Simulation summary

* Ti$_2$InN (11-20) surface [P6$_3$/mmc], d$_{slab}$ = 4.6 Å: LDA work function 3.7 eV